Computed values

crystal & case & functional & remark & result \\
\hline
a shorted capacitor of polar (Pca21) Hf0.5Zr0.5O2 (001) between Ti-ended TiN(111) electrodes & 8 cation planes thick, ordered alloy, rock-salt TiN strained to fit the film, abrupt single-domain model, polarization counted from cubic fluorite, with Ti in place of all the outermost cations at its top interface & LDA on r²SCAN+rVV10 geometries & not checked against measurements & energy difference between the polarities (polarized up minus down) -0.21 J/m² \\
tetragonal P4mm PbTiO$_{3}$(001) ferroelectric capacitor with Pt(001) electrodes under short-circuit boundary conditions & 17 cation planes thick, ending in TiO2, fcc Pt strained to fit the film, abrupt single-domain model, with Zr in place of all the outermost cations at its top interface & r²SCAN+rVV10 & not checked against measurements & energy difference between the polarities (polarized up minus down) -1.13 J/m²; voltage on the top electrode that makes both polarities equally stable (to first order) 0.58 V \\
short-circuited Al(111)/wurtzite Al$_{0.67}$Sc$_{0.33}$N(0001)/Al(111) capacitor & 8 cation planes thick, ordered alloy with zigzag chains of the rarer cation, fcc Al strained to fit the film, abrupt single-domain model, with 1/3 N added for each outermost cation at its top interface & PBEsol with a finer k-mesh on r²SCAN+rVV10 geometries & not checked against measurements; an electrode reconstructed & energy difference between the polarities (polarized up minus down) 0.02 J/m² \\
P4mm PbTiO$_{3}$(001) ferroelectric capacitor with RuO$_{2}$-terminated SrRuO$_{3}$(001) top and bottom electrodes in short circuit & 17 cation planes thick, ending in PbO, cubic perovskite SrRuO3 strained to fit the film, abrupt single-domain model, with Ba in place of all the outermost cations at its top interface & PBEsol on r²SCAN+rVV10 geometries & not checked against measurements & energy difference between the polarities (polarized up minus down) -0.02 J/m² \\
short-circuited Ru(0001)/Hf$_{0.5}$Zr$_{0.5}$O$_{2}$(111)/Ru(0001) capacitor with a polar Pca2_1 film & 6 cation planes thick, ordered alloy, hcp Ru strained to fit the film, abrupt single-domain model, polarization counted from cubic fluorite, with Y in place of all the outermost cations and 1/2 O removed for each outermost cation at its top interface & PBEsol with a finer k-mesh on r²SCAN+rVV10 geometries & not checked against measurements & energy difference between the polarities (polarized up minus down) -0.13 J/m² \\
short-circuited W(110)/Hf$_{0.5}$Zr$_{0.5}$O$_{2}$(001)/W(110) capacitor with a polar Pca2_1 film & 8 cation planes thick, ordered alloy, bcc W strained to fit the film, abrupt single-domain model, polarization counted from cubic fluorite, with 1/2 O removed for each outermost cation at its top interface & PBEsol with a finer k-mesh on r²SCAN+rVV10 geometries & not checked against measurements & energy difference between the polarities (polarized up minus down) 0.18 J/m² \\
a shorted capacitor of polar (Pca21) Hf0.5Zr0.5O2 (001) between Mo(110) electrodes & 8 cation planes thick, ordered alloy, bcc Mo strained to fit the film, abrupt single-domain model, polarization counted from cubic fluorite, with 1/2 H added for each outermost cation at its top interface & PBEsol with a finer k-mesh on r²SCAN+rVV10 geometries & not checked against measurements & energy difference between the polarities (polarized up minus down) -0.16 J/m² \\